Computed values

According to DFT-HSE06, tetragonal ZnMgCa<sub>2</sub>N (space group P4/mmm) has a volume per atom of 20.7 Å³ per atom.
According to MACE-MPA-0 (machine-learned potential), monoclinic BiLuO<sub>4</sub> (space group P2<sub>1</sub>/c) has a volume per atom of 13.6 Å³ per atom.
According to MACE-MPA-0 (machine-learned potential), monoclinic Sn<sub>5</sub>MgTe<sub>6</sub> (space group C2/m) has a volume per atom of 31.9 Å³ per atom.
According to revTPSS, rhombohedral HfAl<sub>2</sub>BaO<sub>6</sub> (space group R-3) has a volume per atom of 14.4 Å³ per atom.
At the DFT-r2SCAN level, orthorhombic Ni<sub>2</sub>Ge<sub>3</sub>Si (space group Aem2) shows a volume per atom of 14.3 Å³ per atom.
At the DFT-PBEsol level, rhombohedral RbN<sub>3</sub> (space group R-3m) shows a volume per atom of 23.1 Å³ per atom.
At the WC level, hexagonal RhBaO<sub>3</sub> (space group P6<sub>3</sub>/mmc) shows a volume per atom of 14.2 Å³ per atom.
At the PET-OMat-S (machine-learned potential) level, rhombohedral Ge<sub>4</sub>SnS<sub>2</sub>Se<sub>3</sub> (space group R-3m) shows a volume per atom of 22.6 Å³ per atom.
At the DFT-PBEsol level, CdSnAs2 (space group Ama2) (+0.75% biaxial strain in the (001) plane) shows a volume per atom of 28.3 Å³ per atom.
According to MACE-MPA-0 (machine-learned potential), rhombohedral MgCN<sub>2</sub> (space group R-3m) (-1% biaxial strain in the (11-20) plane) has a volume per atom of 11.4 Å³ per atom.
At the PET-OMat-S+D3(BJ) (machine-learned potential) level, triclinic C<sub>14</sub>H<sub>16</sub>As<sub>2</sub>S<sub>6</sub> (space group P-1) (at 4 GPa) shows a volume per atom of 9.7 Å³ per atom.
At the DFT-r2SCAN level, Ag3Al5 (space group Cm) shows a volume per atom of 16.3 Å³ per atom.